Calculated properties

Q: What does GGA-PBEsol give for the (11-20) face of pilsenite (Bi4Te3) (slab thickness = 4.4 Å)?
A: The workfunction is 3.90 eV.

Q: What does r²SCAN+D3(BJ)-ATM give for a 2D slab of NbMoSe4 in Cm (1-layer)?
A: The workfunction is 5.64 eV.